At the PET-OMat-S (machine-learned potential) level, YCoIn2 (Cmcm) shows an E_form of -0.31 eV/atom. According to PET-OMAD-S (machine-learned potential), Sc₃ZnAl₃Ge₂ (P-62m) has an E_form of -0.62 eV/atom. According to revTPSS, CsCaScF6 (P-6) has an E_form of -3.55 eV/atom. According to HSE06, CaMgAg₄Se₈ (I-4) has an E_form of -0.38 eV/atom. According to SevenNet-l3i5 (machine-learned potential), SrAuAs (P-6m2) has an E_form of -0.92 eV/atom. At the r2SCAN+rVV10 level, CsNaWCl₆ (P312) shows an E_form of -1.50 eV/atom. According to PBEsol, Pb₂HgSnSe₄ (P2/m) has an E_form of -0.39 eV/atom. According to rSCAN, ZrTi₂MoGe₂ (P4mm) (remark: doubtful: it includes the strain energy of another functional's geometry) has an E_form of -0.53 eV/atom.